rVV10 gives a nanosheet of SnTiZr₂Te₈ [No. 10] (1-layer) a ΔE_f of -0.45 eV per atom.
r2SCAN predicts that W substituting for Si in SiN2 [Pa-3] (1 in 16) (remark: doubtful) has a maximum atom-resolved spin moment of 1.073 Bohr magnetons.
MS0 predicts that TaBa₂Li₃N₄ [No. 15] (remark: doubtful: it includes the strain energy of another functional's geometry) has a ΔE_f of -0.96 eV per atom.
PBEsol gives SrBaNaO₆I [No. 216] a ρ_calc of 5.525 g cm⁻³, a length of lattice vector a of 8.272 Å, a mean separation ⟨d⟩ between barium and its 12 closest neighbors of 2.928 Å and a mean separation ⟨d⟩ between strontium and its 12 closest neighbors of 2.928 Å.
mBEEF gives a (110) slab of GaAuCa₂ [No. 123] (5.0 Å thick) a workfunction of 2.99 eV.
PBEsol gives a substitutional titanium impurity at the iron site (Ti(Fe)) (12-fold site) in ε-Al₈Fe₅ (1/10 substitution) a ΔE_sub of 0.42 eV.
HISS gives a neutral Se interstitial in Cd2Zn4S5Se [Cm] (36-atom cell) a theoretical largest energy gap near the Fermi level of 2.162 eV and a theoretical electronic gap between occupied and empty levels of 2.162 eV.
PBEsol predicts that Al₄NiRh₅ [No. 123] has a DOS within ~0.4 eV of E_F of 0.573 states/eV per atom, a spin polarization near the Fermi level of -37.72 % and a maximum atom-resolved spin moment of 0.828 Bohr magnetons.
HSE06 predicts that Ga₃NAs₂ [No. 20] has a theoretical largest energy gap near the Fermi level of 1.088 eV and a theoretical electronic gap between occupied and empty levels of 1.088 eV.
r2SCAN+D3(BJ) predicts that a substitutional silicon impurity at the bismuth site (Si(Bi)) in tetradymite (Bi₂Te₂S) [No. 166] (1/14 substitution) has a ΔE_sub of 1.50 eV.
vdW-DF3-opt1 predicts that a substitutional tellurium impurity at the arsenic site (Te(As)) in ordered ZnSiP₁.₅As₀.₅ [No. 5] (1/4 substitution) has a ΔE_sub of 1.30 eV.
rVV10 gives a sheet of InGeTe3 [R-3] (2 layers) an ionisation energy of 5.38 eV.